First-principles data

According to r2SCAN+rVV10, Tl3GdBr6 in P21/c, monoclinic has an electrons per atom (filled shells, Tl 6s) of 2.0, a band centre from the valence band top (filled shells, Tl 6s) of -3.35 eV, an electrons per atom (filled shells, Tl 6p) of 0.8, an electrons per atom (filled shells, Gd 5d) of 1.7, an electrons per atom (filled shells, Gd 4f) of 7.1 and a band centre from the valence band top (filled shells, Gd 4f) of -4.13 eV.